SmIr3B2 (#191), (20-21) facet by DFT (r2SCAN) -> work function 4.11 eV
La3Pt4Zn7 (#71), (011) facet by DFT (r2SCAN) -> work function 3.69 eV
ScFe6Sn6 (#191), (0001) facet by DFT (r2SCAN) -> work function 4.74 eV
Tm3Pd4Ge4 (#71), (121) facet by DFT (r2SCAN) -> work function 4.06 eV
WMo8 (#139), (211) facet by DFT (r2SCAN) -> work function 4.22 eV
Pt6ZnIn (#123), (112) facet by DFT (r2SCAN) -> work function 5.05 eV
Nb4GaB (P4/mcc), (110) surface by DFT (r2SCAN) -> work function 3.85 eV
Ba3Nb2O7 (#139), (001) facet by DFT (r2SCAN) -> work function 1.96 eV
YPtAs (#194), (10-14) facet by DFT (r2SCAN) -> work function 3.87 eV
BaAl4 (#139), (101) facet by DFT (r2SCAN) -> work function 2.41 eV
Sc2BiTe (#57), (011) facet by DFT-PBEsol -> work function 3.65 eV
HfTa4C5 (I4/m), (310) surface by DFT (r2SCAN) -> work function 3.39 eV
TiWTc2 (#225), (110) facet by DFT (r2SCAN) -> work function 4.68 eV
VAu4 (#87), (110) facet by DFT (r2SCAN) -> work function 4.91 eV
ZrGe2 (Cmcm), (001) surface by DFT-PBEsol -> work function 4.19 eV
HfRu3Ga2 (#164), (11-20) facet by DFT (r2SCAN) -> work function 4.57 eV
Ti2Cr3Si (P63/mmc), (21-30) surface, no spin by DFT (r2SCAN) -> work function 3.88 eV
V2Ru3In (#164), (10-12) facet by DFT (r2SCAN) -> work function 4.62 eV
Y2AgHg (#225), (110) facet by DFT (r2SCAN) -> work function 3.52 eV
HfMoGe (#62), (101) facet by DFT (r2SCAN) -> work function 3.83 eV
Zr5Sn3Si (P63/mcm), (0001) surface by DFT (r2SCAN) -> work function 3.46 eV
Co5Ga6 (#71), (001) facet, spin polarization neglected by DFT-PBEsol -> work function 4.78 eV
Sc6MgRu5 (#71), (100) facet by DFT (r2SCAN) -> work function 3.98 eV
MoSi2-type HfPd2, (001) facet by DFT (r2SCAN) -> work function 4.48 eV